{"formula": "CsHAs2MoO9", "sg": "P2_1/c", "xc": "HSE06 hybrid DFT", "enthalpy of formation [eV atom⁻¹]": -1.54}
{"formula": "Ba2LaTaO6", "sg": "R-3", "xc": "DFT (PBEsol)", "enthalpy of formation [eV atom⁻¹]": -3.21}
{"formula": "Ca3Ga3Sn2VO14", "sg": "P321", "xc": "DFT (PBEsol)", "enthalpy of formation [eV atom⁻¹]": -2.20}
{"formula": "Hf3Ti3CN2", "sg": "P31m", "xc": "HSE06 hybrid DFT", "remark": "doubtful: it includes the strain energy of another functional's geometry", "enthalpy of formation [eV atom⁻¹]": -1.10}
{"formula": "AgLaPt2Al2", "sg": "P-3m1", "xc": "PET-MAD-S 1.6 (machine-learned potential)", "enthalpy of formation [eV atom⁻¹]": -0.96}
{"formula": "HfNiSiAs", "sg": "P4/nmm", "xc": "SOGGA", "enthalpy of formation [eV atom⁻¹]": -0.77}
{"formula": "CsTaCl6 (cesium hexachlorotantalate)", "sg": "C2/m", "experiment": "CsTaCl6 (phase not stated): formation enthalpy = -1410 kJ/mol (single crystal, 298 K)", "xc": "PET-OMat-S (machine-learned potential)", "enthalpy of formation [eV atom⁻¹]": -1.79}
{"formula": "Sr2Au2InGa5", "sg": "C2", "xc": "r2SCAN meta-GGA", "enthalpy of formation [eV atom⁻¹]": -0.58}
{"formula": "CuSnZn2O4", "sg": "Imm2", "xc": "rev-vdW-DF2", "enthalpy of formation [eV atom⁻¹]": -1.05}
{"formula": "Sr4Zr3O10", "sg": "I4/mmm", "xc": "r2SCAN meta-GGA", "enthalpy of formation [eV atom⁻¹]": -3.53}
{"formula": "Pd6TeSe7", "sg": "Cm", "xc": "rVV10", "enthalpy of formation [eV atom⁻¹]": -0.23}
{"formula": "Ta2VSiC4", "sg": "P3m1", "xc": "r2SCAN+rVV10", "remark": "doubtful: it includes the strain energy of another functional's geometry", "enthalpy of formation [eV atom⁻¹]": -0.07}
{"formula": "CoPd3Au2Sn8", "sg": "Pm", "xc": "r2SCAN meta-GGA", "enthalpy of formation [eV atom⁻¹]": -0.25}
{"formula": "La4Y2C3Se3", "sg": "C2/m", "xc": "DFT (PBEsol)", "enthalpy of formation [eV atom⁻¹]": -1.05}
{"formula": "Ag3TeSe4", "sg": "Imma", "xc": "DFT (PBEsol)", "enthalpy of formation [eV atom⁻¹]": -0.05}
{"formula": "ScPt2Cd", "sg": "Fm-3m", "xc": "WC", "remark": "doubtful: it includes the strain energy of another functional's geometry", "enthalpy of formation [eV atom⁻¹]": -0.83}